First-principles data

rev-vdW-DF2//r2SCAN+rVV10 predicts that the reaction O-H* + O-AlMe(OiPr)* → (O)2Al(OiPr)* + CH4 (later ligand exchange; following O-H* + AlMe2(OiPr) → O-AlMe(OiPr)* + CH4; the grafted Al is bonded to one O and one OH of the surface) on hydroxylated α-Al2O3(0001), with 15.3 bridging OH per nm² (1.37 nm² cell) (remark: not checked against measurements) has an overall reaction energy, products separated of -0.54 eV, a reaction energy ΔE before by-product desorption, products adsorbed of -0.73 eV and a desorption energy E_des (gaseous product) of 0.19 eV.